Task: estimate the r2SCAN+D3(BJ) result for a sheet of InRhBr6 (space group C2) (2 layers).
Answer: valence band maximum below the vacuum level 6.8 eV

Q: What does r2SCAN+rVV10 give for a sheet of HfTiS4 (space group C2/m) (2 layers)?
A: The valence band maximum below the vacuum level is 6.4 eV.

Q: What does r2SCAN meta-GGA give for a two-dimensional structure of Li2ReBr6 (space group P-31m) (N = 2 layers) (remark: not the ground state)?
A: The valence band maximum below the vacuum level is 6.7 eV.

Q: What does r2SCAN meta-GGA give for a two-dimensional structure of ordered NiSe1.5S0.5?
A: The valence band maximum below the vacuum level is 5.3 eV.

Q: What does SOGGA give for the Ca2LaBiO6(11-20) surface (space group R-3) (6.0 Å thin film)?
A: The valence band maximum below the vacuum level is 5.6 eV.

Q: What does GGA-PBEsol give for the MgGeN2(110) surface (space group I-42d) (6.6 Å thin film)?
A: The valence band maximum below the vacuum level is 5.3 eV.

Task: estimate the DFT-LDA result for a two-dimensional structure of Li2HfCl6.
Answer: valence band maximum below the vacuum level 8.3 eV

Task: estimate the PBEsol+D3(BJ) result for the BeP2(001) surface (space group P2_1/c) (6.9 Å thin film).
Answer: valence band maximum below the vacuum level 5.1 eV

Q: What does HSE06 hybrid DFT give for the (110) surface of GaAlNAs (space group P2221) (3.6 Å film)?
A: The valence band maximum below the vacuum level is 6.0 eV.

Q: What does HISS give for a two-dimensional structure of VSe2H?
A: The valence band maximum below the vacuum level is 6.6 eV.

Task: estimate the r2SCAN meta-GGA result for the Li2RaSiS4(100) surface (space group I-42m) (9.9 Å thin film).
Answer: valence band maximum below the vacuum level 6.1 eV

Q: What does r2SCAN+SOC give for the Cu2SnS2Se(110) surface (space group Cmc2_1) (11.6 Å thin film)?
A: The valence band maximum below the vacuum level is 5.1 eV.

Task: estimate the HSE06 hybrid DFT result for the wolframite-type GaNbO4(001) surface (9.9 Å thin film).
Answer: valence band maximum below the vacuum level 8.0 eV

Q: What does r2SCAN meta-GGA give for the Li2Ba2ThS5(100) surface (space group C2/m) (12.0 Å thin film)?
A: The valence band maximum below the vacuum level is 5.0 eV.

Task: estimate the HSE06+D3 result for a sheet of Sc2CF2 (space group P-3m1) (1 layer).
Answer: valence band maximum below the vacuum level 5.4 eV

Q: What does r2SCAN meta-GGA give for a neutral Bi vacancy in a sheet of NiBi2F8 (33-atom cell) (remark: doubtful)?
A: The valence band maximum below the vacuum level is 8.1 eV.